Calculated properties

With LAK on r²SCAN geometries, we obtain for an H on metal at an O vacancy holding one H (charge -1; with two electrons trapped on metals) in amorphous In-Ga-Zn-O (In:Ga:Zn = 1:1:2) (remark: such values missed their lab check, which had only other elements; a learned potential made the glass; most sites may ionize in a larger cell; some sites include a lasting rearrangement of the glass; most sites are probably less stable than at charge +1) a mean ²H abs(C_Q), 7 sites bonded to 2 Zn of 0.054 MHz.
With LAK on r²SCAN geometries, we obtain for an H on metal at interstitial H (charge -1) in amorphous gallium zinc oxide with an atomic Ga:Zn ratio of 1:2 (remark: such values missed their lab check, which had only other elements; a learned potential made the glass; some sites include a lasting rearrangement of the glass; most sites probably have a lower form) a mean ²H abs(C_Q), 16 sites bonded to 2 Zn of 0.064 MHz.
With HSE06 on r²SCAN geometries, we obtain for an H on metal at interstitial H (charge -1) in amorphous indium gallium oxide with an atomic In:Ga ratio of 1:5 (remark: such values missed their lab check, which had only other elements; a learned potential made the glass; some sites include a lasting rearrangement of the glass; most sites probably have a lower form) an absolute ²H quadrupole coupling constant C_Q, averaged over 32 sites of 0.071 MHz, a ²H C_Q magnitude (min. of 32 sites) of 0.040 MHz, a largest absolute ²H quadrupole coupling constant C_Q among 32 sites of 0.093 MHz, a site-to-site variation in the absolute ²H quadrupole coupling constant C_Q (1σ, 32 sites) of 0.015 MHz, a mean ²H abs(C_Q), 14 sites bonded to 1 Ga of 0.079 MHz and a mean ²H abs(C_Q), 6 sites bonded to 2 Ga of 0.063 MHz.